DFT results

We ran r2SCAN on the (010) surface of TiNi2Pt (space group Cmcm, No. 63) (spin-restricted) and found that its work function is 4.86 eV.